First-principles data

LiCuMnS2 (P-4m2) | DFT (PBE) | magnetic moment 0.00 μB/atom
Ac2MnVO6 (R-3) | r2SCAN+rVV10 | computed band gap 0.09 eV